First-principles data

Cr2PdTe6 (space group P-31m), sheet, 1 layer | PBEsol+SOC | mean density of states in a window of roughly ±0.2 eV centred on EF 0.391 states/eV per atom | max. atomic spin moment ms 2.782 Bohr magnetons | highest atom-resolved orbital moment mL in absolute value 0.008 Bohr magnetons
AlPdMg4, slab model of the (100) surface, t ≈ 10 Å, outermost Mg atoms replaced with Cd | MS-B86bl | mean density of states in a window of roughly ±0.2 eV centred on EF 0.413 states/eV per atom
Sc4CS3 (space group No. 139), (100)-oriented surface, t_film = 7.6 Å | DFT-r2SCAN | mean density of states in a window of roughly ±0.2 eV centred on EF 0.371 states/eV per atom
ZnAuNi2 (space group No. 119), (100)-oriented surface, t_film = 3.7 Å | BLYP | mean density of states in a window of roughly ±0.2 eV centred on EF 0.965 states/eV per atom
CuNiCo4 (space group No. 156), (11-20)-oriented surface, t_film = 3.7 Å | vdW-DF | mean density of states in a window of roughly ±0.2 eV centred on EF 1.265 states/eV per atom | spin polarization near the Fermi level -72.93 % | max. atomic spin moment ms 1.932 Bohr magnetons
Al2PtBa (space group No. 63) | HSE12s | mean density of states in a window of roughly ±0.2 eV centred on EF 0.467 states/eV per atom
PbPd2Ce2 (space group No. 127), (100)-oriented surface, t_film = 3.9 Å | WC | mean density of states in a window of roughly ±0.2 eV centred on EF 5.109 states/eV per atom
hafnium diboride (HfB2), slab model of the (10-11) surface, t ≈ 15 Å, outermost Hf atoms replaced with V | DFT-r2SCAN | mean density of states in a window of roughly ±0.2 eV centred on EF 0.200 states/eV per atom
Pd2CaSiP (space group No. 107), (100)-oriented surface, t_film = 6.2 Å | DFT-r2SCAN | mean density of states in a window of roughly ±0.2 eV centred on EF 0.461 states/eV per atom
Sc3Y2 (space group No. 139), (110)-oriented surface, t_film = 9.5 Å | DFT-PBEsol | mean density of states in a window of roughly ±0.2 eV centred on EF 2.381 states/eV per atom
Ta2Y2C3 (space group No. 12), (001)-oriented surface, t_film = 5.4 Å | HSE12s | mean density of states in a window of roughly ±0.2 eV centred on EF 0.517 states/eV per atom
Ni2Pd13 (space group No. 2), (100)-oriented surface, t_film = 9.3 Å | HISS | mean density of states in a window of roughly ±0.2 eV centred on EF 0.297 states/eV per atom | spin polarization near the Fermi level -45.63 % | max. atomic spin moment ms 1.609 Bohr magnetons
Ti5CN4 (space group I4/mmm), (110) surface, 4.2 Å film | DFT-PBEsol | mean density of states in a window of roughly ±0.2 eV centred on EF 0.475 states/eV per atom
Rh3V2 (space group No. 71), (010)-oriented surface, t_film = 3.6 Å | HISS | mean density of states in a window of roughly ±0.2 eV centred on EF 0.466 states/eV per atom
AlGa2Pd4Ca (space group No. 166) | DFT-HSE06 | mean density of states in a window of roughly ±0.2 eV centred on EF 0.315 states/eV per atom
Cu2Ti3Hf (space group No. 99), (110)-oriented surface, t_film = 6.3 Å | DFT-HSE06 | mean density of states in a window of roughly ±0.2 eV centred on EF 0.938 states/eV per atom